Calculated properties

With DFT-PBE, we obtain for a neutral P vacancy in zinc-blende AlP (F-43m) (54-atom cell) (remark: doubtful: the moment doesn't fit the electron count, so bands are partly filled on this k-mesh) a net spin moment of the cell of 0.750 μB and a largest spin moment on one atom of 0.038 μB.

With DFT-PBE, we obtain for the neutral point defect V_{Si} in CSi (Imm2) (+2.25% biaxial strain in the (110) plane, 32-atom supercell) a net spin moment of the cell of 2 μB.

With revPBE+D3(BJ), we obtain for the point defect Cu_{Zn} in MgO6Sn2Zn (R3) (1 of 4 replaced) a net spin moment of the cell of 1 μB and a largest spin moment on one atom of 0.654 μB.

Calculations on the point defect Ge_{Al} (site 2 of 2) in α-AlH6Li3 (1 of 4 replaced) with mBJ yield a net spin moment of the cell of 1 μB and a largest spin moment on one atom of 0.289 μB.

Calculations on the point defect Fe_{V} (site 2 of 2) in P2TaV (C2) (Fe doping level: 16.7%) with DFT-PBEsol (remark: doubtful: the moment doesn't fit the electron count, so bands are partly filled on this k-mesh) yield a net spin moment of the cell of 1.862 μB and a largest spin moment on one atom of 1.426 μB.

With DFT-PBEsol, we obtain for the point defect Sb_{Ge} (site 2 of 3) in Ge3N8Si3 (Pm) (1 of 6 replaced) (remark: doubtful) a net spin moment of the cell of 0.002 μB and a largest spin moment on one atom of 0.000 μB.

Calculations on the neutral point defect Br_{i} in BrClH2Sr2 (P4mm) (cell size N_atoms = 24) with TASK yield a net spin moment of the cell of 1 μB and a largest spin moment on one atom of 0.185 μB.

Calculations on the point defect Al_{Zn} in MnS2Zn (Cm) (1 of 8 replaced) with DFT-r2SCAN (remark: doubtful) yield a net spin moment of the cell of 0.187 μB and a largest spin moment on one atom of 4.045 μB.

Calculations on the point defect S_{Cl} (site 2 of 2) in BrCl3Li4 (Cmmm) (1 of 12 replaced) with DFT-PBE yield a net spin moment of the cell of 1 μB and a largest spin moment on one atom of 0.381 μB.

Calculations on Sn substituting for Bi in KBiF6 (P42/mcm) (1 in 4) with DFT-PBEsol yield a net spin moment of the cell of 1 μB and a largest spin moment on one atom of 0.149 μB.

With DFT-r2SCAN, we obtain for Al substituting for Si in beta-Y2Si2O7 (C2/m) (25% Al) a net spin moment of the cell of 1.001 μB and a largest spin moment on one atom of 0.355 μB.

With DFT-HSE06, we obtain for Cd substituting for Al in a sheet of AlS (1 in 18) (remark: doubtful) a net spin moment of the cell of 1 μB.

With DFT-PBE, we obtain for B substituting for C (site 2 of 5) in SnC (R3m) (20% B) (remark: doubtful) a net spin moment of the cell of 0.286 μB and a largest spin moment on one atom of 0.102 μB.

With DFT-r2SCAN, we obtain for the neutral point defect V_{Al} (site 2 of 2) in Al2Ga3N5 (R3m) (cell size N_atoms = 40) (remark: doubtful: two programs disagree under PBEsol) a net spin moment of the cell of 3 μB.

With DFT-PBEsol, we obtain for the point defect B_{C} in monoclinic CNa2O3 (B doping level: 25%) (remark: doubtful: the moment doesn't fit the electron count, so bands are partly filled on this k-mesh) a net spin moment of the cell of 0.789 μB and a largest spin moment on one atom of 0.171 μB.

With DFT-PBEsol, we obtain for a neutral H interstitial in α-VSO5 (P4/n) (28-atom cell) a net spin moment of the cell of 5 μB.

Calculations on a neutral Sb-on-S antisite in paraelectric SbSI (Pnma) (24-atom cell) with r2SCAN+D3(BJ) yield a net spin moment of the cell of 0.998 μB and a largest spin moment on one atom of 0.164 μB.

Calculations on the point defect N_{O} (next to 1 Hf and 2 Ti) in GeHfO8TiZr (Pm) (N doping level: 6.25%) with DFT-PBEsol yield a net spin moment of the cell of 1 μB.

Calculations on the point defect Si_{B} in KBBF (BBe2F2KO3) (1 of 4 replaced) with mBJ yield a net spin moment of the cell of 1 μB and a largest spin moment on one atom of 0.315 μB.

Calculations on the neutral point defect V_{Ta} in M'-O4TaY (P2/c) (cell size N_atoms = 24) with DFT (LDA) yield a net spin moment of the cell of 5 μB and a largest spin moment on one atom of 1.087 μB.

With DFT-PBEsol, we obtain for the neutral point defect V_{Ga} in AlAs2Ga2P (I-4m2) (cell size N_atoms = 30) (remark: doubtful) a net spin moment of the cell of 0.001 μB and a largest spin moment on one atom of 0.000 μB.

With DFT (LDA), we obtain for the neutral point defect V_{Pb} (site 3 of 3) in O9Pb3Ti2Zr (P4mm) (cell size N_atoms = 30) (remark: doubtful) a net spin moment of the cell of 0.446 μB and a largest spin moment on one atom of 0.049 μB.

With PBE+U, we obtain for the point defect Co_{Cr} in a sheet of Cl3Cr2F3 (Co doping level: 25%) a net spin moment of the cell of 13 μB and a largest spin moment on one atom of 3.046 μB.

With TPSS, we obtain for the neutral point defect V_{Mo} in 2H-MoS2 (cell size N_atoms = 24) (remark: doubtful) a net spin moment of the cell of 1.941 μB.

With DFT-PBE, we obtain for the point defect C_{N} (site 1 of 4) in GeN4Si2 (P21/m) (C doping level: 6.25%) a net spin moment of the cell of 1 μB and a largest spin moment on one atom of 0.234 μB.

With DFT-PBEsol, we obtain for P substituting for Se (site 2 of 2) in Cd2SSe (R3m) (12.5% P) (remark: doubtful: the moment doesn't fit the electron count, so bands are partly filled on this k-mesh) a net spin moment of the cell of 0.558 μB and a largest spin moment on one atom of 0.108 μB.

Calculations on the point defect Fe_{Co} in delafossite CoO2Pd (Fe doping level: 25%) with PW91 (remark: doubtful) yield a net spin moment of the cell of 0.756 μB.

Calculations on a vanadium atom occupying a titanium lattice site in Hf2Se6Ti (P-3m1) (1 of 4 replaced) with HSE06+D3(BJ)-ATM yield a net spin moment of the cell of 1.735 μB and a largest spin moment on one atom of 1.725 μB.

Calculations on a neutral Si interstitial in diamond cubic Si (Fd-3m) (54-atom cell) with HSE03 (remark: doubtful) yield a net spin moment of the cell of 2 μB.

With DFT-PBE, we obtain for the point defect Bi_{Si} (site 2 of 2) in GeO8Si3 (P2/m) (1 of 12 replaced) a net spin moment of the cell of 1 μB and a largest spin moment on one atom of 0.142 μB.

With DFT-PBE, we obtain for Al substituting for Ni in NiO (Fm-3m) (25% Al) (remark: not the ground state; doubtful) a net spin moment of the cell of 5.059 μB and a largest spin moment on one atom of 1.416 μB.

Calculations on the point defect C_{N} (site 6 of 8) in GeN8Si3Zn4 (P1) (1 of 16 replaced) with DFT-PBEsol yield a net spin moment of the cell of 0.999 μB and a largest spin moment on one atom of 0.276 μB.